DFT results

1. IrBaS₂ in Cmcm: HSE volume 24.8 Å³ per atom
2. TaWAs2 in Pmc21, 1 + 1 superlattice: PET-OMat-S (machine-learned potential) bulk modulus 161 GPa
3. GaAl₂WHf₂ in C2/m: r²SCAN mean distance from Hf to its 16 nearest neighbours 3.125 Å
4. BeMgCdSSe2 in Pmn21, 2 + 2 superlattice: mBJ (remark: doubtful) hole mass (harmonic mean over directions) 0.633 m_e
5. PtZrSi₂ in Cmcm: MS-PBEl density of states within about 0.4 eV of the Fermi level 0.237 states/eV per atom
6. Pb₄SrBa in P2/m, 1 + 1 superlattice: DFT-LDA volume 33.9 Å³ per atom
7. Ga₂S₂Te in I4₁md: TASK onset of strong absorption (10 per μm) 3.632 eV, reflectance at 589 nm 17.27 %, refractive index at 589 nm 2.422, extinction coefficient at 589 nm 0.000, refractive index at 193 nm 2.210, extinction coefficient at 193 nm 1.447
8. VNbKCsN₄ in Pmm2, 2 + 2 superlattice: AM05 calculated band gap 0.98 eV
9. TiZrSiGe in Pmmm, 1 + 1 superlattice: GGA-PBEsol density of states within about 0.4 eV of the Fermi level 0.579 states/eV per atom
10. ZrTaSeTe3 in P3m1: rev-vdW-DF2 volume 27.0 Å³ per atom
11. Ir₁₀TiTa in Pmma, 2 + 2 superlattice: SevenNet-0 (machine-learned potential) formation energy -0.46 eV per atom
12. GaAgPd₂ in P4/mmm: r2SCAN+D3(BJ)-ATM density of states within about 0.4 eV of the Fermi level 0.279 states/eV per atom